DFT results

C$_{10}$H$_8$Br$_2$F$_2$N$_2$Pd [P-1, triclinic] by DFT-LDA (remark: doubtful) -> directionally averaged hole effective mass (harmonic mean) 3.427 m_e
Mg2SeS [P-4m2], -1% uniaxial strain along [100] by PBEsol+D3(BJ) (remark: doubtful) -> directionally averaged hole effective mass (harmonic mean) 0.605 m_e
C$_{26}$H$_{26}$Cl$_2$N$_2$S$_3$ [P-1, triclinic] by r²SCAN+D3(BJ) (remark: doubtful) -> directionally averaged hole effective mass (harmonic mean) 6.245 m_e
Fr2NiH4 [I4/mmm], on the lattice of Fr2PtH4 by HSE06 hybrid DFT (remark: doubtful) -> directionally averaged hole effective mass (harmonic mean) 8.778 m_e
C8H6N2O2S4 [P-1], at 3 GPa by r²SCAN+rVV10 -> directionally averaged hole effective mass (harmonic mean) 0.490 m_e
Sn$_4$TiS$_4$Se$_6$ [P3m1, trigonal] by r²SCAN+D3(BJ) -> directionally averaged hole effective mass (harmonic mean) 1.337 m_e
Cu$_2$MnI$_4$ [Fmm2, orthorhombic] by DFT (PBEsol) (remark: doubtful) -> directionally averaged hole effective mass (harmonic mean) 0.686 m_e
ScSbSe$_3$ [P2$_1$/m, monoclinic], +1.6% (001) biaxial strain by rVV10 -> directionally averaged hole effective mass (harmonic mean) 0.531 m_e, energy relative to the unstrained structure 3.627 meV per atom, mean in-plane stress (negative in compression) 1.311 GPa
Ge$_2$ZnO$_2$Cl$_2$ [C2/m, monoclinic] by r2SCAN meta-GGA -> directionally averaged hole effective mass (harmonic mean) 1.766 m_e
NaLaTl$_2$I$_6$ [R3, rhombohedral] by optPBE-vdW -> directionally averaged hole effective mass (harmonic mean) 1.510 m_e
Cu2CdGeSeS3 [P1] by HLE16 -> directionally averaged hole effective mass (harmonic mean) 0.574 m_e
CsCl-type magnesia, external pressure of 12 GPa by WC -> directionally averaged hole effective mass (harmonic mean) 1.094 m_e
LiCd2InSe4 [I-42m] by DFT (PBEsol) -> directionally averaged hole effective mass (harmonic mean) 0.303 m_e
SiGeS$_4$ [I-4, tetragonal], -3% biaxial strain parallel to (100), zero out-of-plane strain by DFT-LDA (remark: doubtful) -> directionally averaged hole effective mass (harmonic mean) 1.024 m_e
MgSnC$_2$N$_4$ [R-3m, rhombohedral] by mBEEF -> directionally averaged hole effective mass (harmonic mean) 3.558 m_e
KHg$_2$PSe$_4$ [I222, orthorhombic] by WC -> directionally averaged hole effective mass (harmonic mean) 0.329 m_e